| formula | space group | method | remark | ΔEf [eV per atom] |
|---|---|---|---|---|
| Lu2SiO5 | C2/c, #15 | r2SCAN+rVV10 | - | -3.5 |
| ordered CdCl1.5Br0.5 | Pmm2, #25 | HSE06+D3(BJ) | - | -1.2 |
| InSe3 | P1 | PET-OMat-S+D3(BJ) (machine-learned potential) | - | -0.3 |
| Sc4GaInN6 | Cm, #8 | vdW-DF-cx | doubtful: it includes the strain energy of another functional's geometry | -1.5 |
| Ni2CoScB2 | Cccm, #66 | MACE-MPA-0 (machine-learned potential) | - | -0.5 |
| Ta2Mg2O7 | Fd-3m, #227 | MS1 | - | -2.7 |
| CdTi2 | I4/mmm, #139 | PET-OMat-S (machine-learned potential) | - | -0.1 |
| VMoN2 | P-6, #174 | LDA | doubtful: it includes the strain energy of another functional's geometry | -1.4 |
| ordered Sr0.5Ca0.5Mg2GaSn | Amm2, #38 | r2SCAN+D3(BJ) | doubtful: it includes the strain energy of another functional's geometry | -0.5 |
| GaZn4Si | Pmmm, #47 | r²SCAN | - | 0.2 |
| NaTlTe2 | P-4m2 | PET-MAD-S 1.6 (machine-learned potential) | - | -0.5 |
| LiLuS2 | I41/amd | r²SCAN | - | -2.1 |